With harmonic transition-state theory on optB88-vdW//rev-vdW-DF2, we obtain for the decomposition of surface-bound CH<sub>3</sub>CH(CH<sub>3</sub>)OH to surface-bound CH<sub>3</sub>CH(CH<sub>3</sub>)O and H on Ru(0001) with 2.9 coadsorbed PF<sub>3</sub> per nm² (cell cross-section 1.02 nm^2) (remark: the same calculation in rev-vdW-DF2 missed its lab check on clean surfaces' barriers; may be too fast, as any rise to the separated fragments isn't counted) a log10 of the forward rate constant in s⁻¹ (200 °C) of 6.0, a log10 of the forward rate constant in s⁻¹ (300 °C) of 7.2 and a log10 of the forward rate constant in s⁻¹ (400 °C) of 8.0. With r2SCAN ΔSCF on r2SCAN+rVV10 geometries, we obtain for a surface O atom (bonded to H and 3 La, and to Al of the adsorbate; 0.1 Å above the adsorbate-free surface's top heavy atom) beside the adsorbed product of the step O-H* + O-AlMeCl* → (O)2AlCl* + CH4 (earlier: AlMe2Cl monomer binds at O-H and loses Me as CH4) on hydroxylated (0001) slab of hexagonal La<sub>2</sub>O<sub>3</sub> (OH coverage: 10.0 nm⁻²) (adsorption density 0.83 nm⁻²) (remark: its lab check passed, but had no case like this; one of several forms of this termination; the surface is metastable, as it has a lower form; the substrate's O line converged slowly; the product may have lower forms; a little less sure, as it converged slowly) a core-level O 1s binding-energy shift (relative to the substrate's own line) of 3.43 eV and a final-state (screening) part of the O 1s shift (relative to the substrate's own line) of 1.77 eV. With r2SCAN, we obtain for Si on Al's site next to a vacancy of O in rhombohedral LaAlO3 (space group R-3c) (charge +1) (remark: such values missed their lab check, which had only other elements) an initial-state La 3d binding-energy shift from the perfect crystal (one atom 2.7 Å from the defect's centre) of 0.01 eV, an initial-state La 3d binding-energy shift from the perfect crystal (mean over 2 atoms 2.8 Å from the defect's centre) of -0.07 eV, an initial-state La 3d binding-energy shift from the perfect crystal (one atom 2.9 Å from the defect's centre) of -0.08 eV, an initial-state Al 2p binding-energy shift from the perfect crystal (one atom 2.9 Å from the defect's centre) of 0.19 eV, an initial-state La 3d binding-energy shift from the perfect crystal (one atom 3.9 Å from the defect's centre) of 0.06 eV and an initial-state Al 2p binding-energy shift from the perfect crystal (one atom 4.7 Å from the defect's centre) of 0.26 eV. Calculations on the reaction O-H* + MoF6 → O-MoF5* + HF (first ligand exchange) on hydroxylated α-Al<sub>2</sub>O<sub>3</sub>(0001) with 15.3 bridging OH/nm² (periodic surface cell, 1.37 nm²) with ωB97M-V//r2SCAN+rVV10 (remark: r2SCAN+rVV10 missed its lab check on barriers) yield a reverse barrier (largest rise from a minimum to a saddle) of 0.93 eV. With G0W0@ωB97X-D3(BJ)//ωB97X-D3(BJ), we obtain for gaseous ZnCl(OPh) (name: chloro(phenoxo)zinc) (remark: not checked against measurements) a binding energy of occupied level 14 (counted from the highest, with levels of like energy grouped) of 17.1 eV, a binding energy of occupied level 15 (counted from the highest, with levels of like energy grouped) of 18.6 eV, a binding energy of occupied level 16 (counted from the highest, with levels of like energy grouped) of 18.7 eV, a binding energy of occupied level 17 (counted from the highest, with levels of like energy grouped) of 19.6 eV, a binding energy of occupied level 18 (counted from the highest, with levels of like energy grouped) of 20.0 eV and a binding energy of occupied level 19 (counted from the highest, with levels of like energy grouped) of 23.1 eV. With PBE0-D3(BJ) on r2SCAN+rVV10 geometries, we obtain for the reaction Ga-O + HF → Ga-F + H-O of one molecule with one Ga-O bond in amorphous phase of Ga<sub>2</sub>O<sub>3</sub> (at a typical 1.84 Å bond making Ga–O–Ga angles of 99° and 129°, target Ga bonded to 5 O, leaving O to 3 Ga) (remark: a learned potential made the glass; the attacked bond doesn't fully break) a calculated gap of the cell at Γ (at the transition state) of 4.33 eV and a calculated gap of the cell at Γ (in the product) of 4.41 eV. Calculations on the gas-phase proton-transfer reaction In(OH)<sub>2</sub>Cl + H<sub>2</sub>O → In(OH)<sub>3</sub> + HCl with PBE0-D3(BJ)//ωB97X-D3(BJ) yield a reaction enthalpy at 298 K of 88.4 kJ/mol. Calculations on the gas-phase reaction of CpNi(η³-C3H5) with GeH<sub>4</sub> to give CpNiH and GeH<sub>3</sub>CH<sub>2</sub>CHCH<sub>2</sub> with PW6B95-D3(BJ)//ωB97X-D3(BJ) (remark: not checked against measurements) yield a reaction enthalpy at 298 K of 110.4 kJ/mol. With HISS + one-dimensional multiphonon theory with HSE06 coupling, we obtain for the O<sub>As</sub>-Vac<sub>As</sub> complex in gallium arsenide (net magnetization 0 μB (q = +2), 1 μB (q = +1), metastable geometry for q = +2) (remark: one charge is never the lowest (negative U); from an extrapolated curve; such values missed their lab check badly, and real capture can be far faster) a direct multiphonon capture cross-section at 300 K (hole capture at charge +1) of 1.5e-15 cm². Calculations on an I atom (bonded to Hf; accepting an H bond from N; one of 4 alike) of intact adsorbed HfI4 on TiN(111), with a full layer of NH in the places of the next N (coverage 1.08 per nm²) with RPBE ΔSCF on r2SCAN+rVV10 geometries (remark: not checked against measurements; an idealized termination) yield a core-level I 3d5/2 binding-energy shift (relative to I bonded to Hf in gaseous HfI4, after adding the adsorbate-free surface's work function) of -5.19 eV. With r2SCAN on HSE06 geometries, we obtain for the In<sub>Hf</sub>-Ta<sub>Hf</sub> complex in monoclinic hafnium oxide (charge -1, spin 1/2, about C1 symmetry, nucleus: Ta with 7 O at 2.01 to 2.23 Å, part of the defect and with the most spin) (remark: transition-metal guests' couplings missed their lab check; the orbital term is left out, and may be large; the isotropic part lacks core polarization; in a test radical the isotropic part was over 25% off the all-electron value) an axial ¹⁸¹Ta hyperfine coupling b (A∥ = a + 2b) of 67.4 MHz. Calculations on the aqueous half-reaction [Ti(NH3)(H2O)6]⁴⁺ + e⁻ ⇌ [Ti(NH3)(H2O)5]³⁺ + H2O with ωB97M-V/C-PCM//B3LYP-D4 with no outer waters and a literature proton hydration energy (remark: the same calculation in ωB97M-V/SMD missed its lab check) yield a standard reduction potential vs SHE of 3.19 V. Calculations on the reaction SiH4(g) → SiH3* + H* (dissociative adsorption; SiH3 goes to the Al atom and H to the N atom) at two top atoms that face each other across a trough (bare Al and bare N) on unpassivated clean AlN(10-10) surface (periodic surface cell, 1.23 nm²) with HSE06-D3(BJ)//r2SCAN+rVV10 (remark: r2SCAN+rVV10 missed its lab check on barriers) yield an activation barrier (from the adsorbed state) of 0.56 eV, a transition-state energy (relative to the separated reactants) of -0.10 eV and a reverse barrier of 1.72 eV. With PBEsol, we obtain for an ordered alloy with N on 1 of 8 P sites in InP (space group F-43m) (neutral In8P7N cell of symmetry F-43m, in tension along [111], other stresses relaxed) (remark: past the peak, where the crystal may have given way) a true tensile stress (at 11.9% tensile strain) of 7.70 GPa. With PBEsol on HSE06 geometries, we obtain for Ca on Y's site next to Si on Y's site in cubic Y2O3 (space group Ia-3) (charge -1, spin 1/2, on the Y site with 6 O at a mean 2.28 Å and the Y site with 6 O at a mean 2.28 Å, about C1 symmetry, nucleus: O with 1 Si at 1.66 Å and 3 Y at 2.52 to 2.68 Å, 2.66 Å from the atom with the most spin) (remark: this charge is never the stable one) an isotropic ¹⁷O hyperfine coupling a of -32.9 MHz, an axial ¹⁷O hyperfine coupling b (A∥ = a + 2b) of -1.39 MHz, a quadrupole coupling eQVzz/h of ¹⁷O of -3.72 MHz and a net spin on the atom (in its Voronoi cell) of 0.045 electrons. With r2SCAN+rVV10, we obtain for the etch step (*Si)SiCl3 → *SiCl + SiCl2(g) (SiCl2 leaving; once the site has reacted with 2 HCl) on H-terminated Si(110) (one H per surface Si atom) (supercell cross-section 1.25 nm²) (remark: this method missed its lab check on barriers; a higher saddle may lie on the way; a lower path may exist; other bonds change too) an activation barrier of 0.92 eV. With HSE06 on r2SCAN geometries, we obtain for a Ga atom (bonded to 4 O at 1.79 to 1.94 Å) in amorphous In-Ga oxide (In:Ga = 1:1) (defect-free, quenched sample 6) (remark: such values missed their lab check; a learned potential made the glass) a quadrupole coupling C_Q of ⁷¹Ga of -28.9 MHz. With r2SCAN on HSE06 geometries, we obtain for W on In's site next to a vacancy of Zn in InGaZnO4 (space group P2/m) (Ga and Zn ordered in rows, charge 0, spin 1/2, on the In site with 6 O at a mean 2.19 Å, about C1 symmetry, nucleus: In with 6 O at 2.15 to 2.23 Å, 3.34 Å from the atom with the most spin) (remark: sensitive to the k-mesh) a quadrupole coupling eQVzz/h of ¹¹⁵In of 199 MHz and a net spin on the atom (in its Voronoi cell) of 0.019 electrons. Calculations on an O atom (neighbours Ga at 1.80 Å (which has 4 O), Ga at 1.80 Å (4 O); 2.58 Å from the defect) at an O vacancy with one H 2.9 Å away (charge -1; as H on metal; the missing O was bonded to 3 Ga; the metals nearest to the vacant site are Ga at 1.5 Å, Ga at 1.6 Å, Ga at 2.1 Å, Ga at 3.1 Å and Ga at 3.5 Å) in amorphous gallium-zinc oxide (5:1 Ga:Zn) with HSE06 ΔSCF on r2SCAN geometries (remark: not checked against measurements; a learned potential made the glass; metals trap two of the electrons; without the cell's charged background, about 0.2 eV higher per unit of positive charge) yield a core-level O 1s binding-energy shift (relative to its element's mean in the defect-free film) of -0.76 eV. Calculations on an O atom (bonded to 4 Zn at 1.94 to 2.08 Å) in amorphous indium-zinc oxide (1:2 In:Zn) (quenched structure 4, no defects) with r2SCAN (remark: such values missed their lab check; a learned potential made the glass) yield a quadrupole coupling C_Q of ¹⁷O of 2.35 MHz and a field-gradient asymmetry η of 0.14. With transition-state theory on rev-vdW-DF2 on r2SCAN+rVV10 geometries, we obtain for one He atom on free-standing graphene with a four-atom hole (one C and its three neighbours) (remark: not checked against measurements; rough, by a factor of ten or more; no tunnelling) a log10 of the rate of crossing the barrier through the sheet in s⁻¹ (per opening, from the gas at 1 bar, 25 °C) of -5.4 and a log10 of the rate of crossing the barrier through the sheet in s⁻¹ (per opening, from the gas at 1 bar, 400 °C) of 1.4. With rev-vdW-DF2, we obtain for an ordered monolayer of the thiol C18H38S (R-SH → RS* + ½ H2, R = octadecyl) on β-Mo<sub>2</sub>N, clean (001) surface (molecular coverage 5.54 nm⁻², 1 per periodic cell) (remark: this kind of calculation missed its lab check; r2SCAN+rVV10's magnetism here may be an artefact; such tilts were far too large) a tilt of the tails from the surface normal of 22 degrees. With one-shot HSE06 on r2SCAN+rVV10 orbitals and geometries, we obtain for a free-standing (-111) film of 6 cation layers cut from monoclinic (P21/c) Hf0.5Zr0.5O2 (Hf and Zr in alternate planes, 2×1 cell, bare, doped with 1 Si for Hf per 88 Å² cell, dopants in the outermost cation layer) (remark: not checked against measurements) a solution energy (taking up α-cristobalite and giving off monoclinic HfO2) of 0.962 eV per Si. With optB88-vdW//rev-vdW-DF2, we obtain for the reaction Sc(Me-amd)3(g) + SiHCl3(g) → ScSi(s) + 4 C2H2(g) + 4 HCN(g) + 13/2 H2(g) + N2(g) + 3 HCl(g) (Me-amd: N,N'-dimethylacetamidinate) (remark: this method missed its lab check, putting depositions too far uphill) an electronic reaction energy of 22.85 eV, a reaction free energy with each gas at 1 bar (200 °C) of 9.42 eV, a reaction free energy with each gas at 1 bar (300 °C) of 7.11 eV and a reaction free energy with each gas at 1 bar (400 °C) of 4.78 eV. With HISS, we obtain for a-La<sub>2</sub>O<sub>3</sub>/a-HfO<sub>2</sub> interface with a nearby oxygen vacancy (d = 3.5 Å from interface 1 into a-La<sub>2</sub>O<sub>3</sub>, local coordination 4 × La) (remark: one site in one model; a metastable level in HSE06; the glass itself may hold the carrier; includes a wider rearrangement of the stack; not converged with the cell's size; the same calculation in HSE06 missed its lab check) a transition level above valence band of amorphous La2O3 (+1/0) of 4.48 eV, a transition level above valence band of amorphous La2O3 (0/-1) of 5.16 eV and a transition level above valence band of amorphous La2O3 (-1/-2) of 4.88 eV. Calculations on a Cl atom (in Cl2MoO2; bonded to Mo; one of 2 alike) of reacted MoO2Cl2 (inserted into a surface Ge-Ge bond) on Ge(100)-(2×1):H with H–Ge–Ge–H dimers (adsorption density 0.78 nm⁻²) with PBEsol ΔSCF on r2SCAN+rVV10 geometries (remark: not checked against measurements; other products may be lower; less sure, as electrons probably drifted into a level that the hole pulls down) yield a core-level Cl 2p3/2 binding-energy shift (relative to Cl bonded to Mo in gaseous MoO2Cl2) of -3.68 eV. With LC-ωPBE-D3(BJ)/SMD//B3LYP-D4, we obtain for the reaction of Hf(OH)<sub>3</sub>-NH<sub>2</sub> (a model cluster for the oxidized hafnium nitride surface) with H<sub>2</sub>O<sub>2</sub> in water that breaks the Hf–N bond without O–O cleavage (3 extra explicit H2O, [etchant] = 1 M, incoming ligand coordinates to the metal first) (remark: this method missed its lab check; includes the metal's uptake of water; the metal may hold too few waters) a Gibbs energy of the reactant complex relative to the separated reactants (25 °C) of -124.5 kJ/mol, a Gibbs energy of the first transition state relative to the separated reactants (Hf-O forms, 25 °C) of -85.5 kJ/mol, a Gibbs energy of the first intermediate relative to the separated reactants (with the bond whole and a new group other than water on the metal, 25 °C) of -108.1 kJ/mol, a Gibbs energy of the second transition state relative to the separated reactants (2 H transfers, 25 °C) of -87.6 kJ/mol, a Gibbs energy of the second intermediate relative to the separated reactants (with the bond whole and a new group other than water on the metal, 25 °C) of -122.5 kJ/mol and a Gibbs energy of the third transition state relative to the separated reactants (2 H transfers, 25 °C) of -109.0 kJ/mol. Calculations on Si on Hf's site next to Si on Hf's site in HfSiO4 (space group I41/amd) (charge +3, spin 3/2, about C1 symmetry, nucleus: O with 1 Si at 1.71 Å and 1 Hf at 2.33 Å, 3.05 Å from the atom with the most spin) with PBEsol on HSE06 geometries yield an isotropic ¹⁷O hyperfine coupling a of -9.03 MHz, an axial ¹⁷O hyperfine coupling b (A∥ = a + 2b) of -29.0 MHz, a quadrupole coupling eQVzz/h of ¹⁷O of -8.46 MHz and a net spin on the atom (in its Voronoi cell) of 0.649 electrons. Calculations on SiH<sub>3</sub>Cl* → SiH<sub>3</sub>* + Cl* on Br-precovered, Si-terminated tetragonal MoSi<sub>2</sub>(112) (6.5 Br/nm²) (cell cross-section 1.24 nm^2) with optB88-vdW//rev-vdW-DF2 (remark: the same calculation in rev-vdW-DF2 missed its lab check on clean surfaces' barriers; the surface itself rearranges; the layer has a lower arrangement that the search missed; the barrier may be too high, as the path starts above the reactants' lowest state; the layer rearranges into a higher form than its reference, and a lower one may exist) yield an activation barrier from the adsorbed reactant of 2.12 eV. With r2SCAN on PBEsol geometries, we obtain for Ru on Ta's site at the 1/2⟨111⟩ 71° mixed dislocation in Ta (space group Im-3m) (Burgers vector 1/2⟨111⟩, line along ⟨111⟩, glide plane (110), one defect per 8.5 Å of line) (remark: this method missed its lab check) a binding energy to the dislocation (positive if they attract) of 0.32 eV. With r2SCAN+rVV10, we obtain for SiMe3(NMe2) adsorbed on bare zinc-blende ZnS(110) (intact molecule, surface coverage 0.82 nm^-2) (remark: this method missed its lab check) an adsorption energy (negative if bound) of -1.11 eV. Calculations on SiBr<sub>2</sub>I<sub>2</sub>(ads) → SiBrI<sub>2</sub>(ads) + Br(ads) on C54-TiSi<sub>2</sub>(131) (Si/Ti termination, a < b < c) with RPBE//rev-vdW-DF2 (remark: it probably has a faster way to split; an earlier saddle may be higher; a reactant or product has no intact minimum) yield an energy of the transition state relative to the gas-phase reactant of -1.07 eV.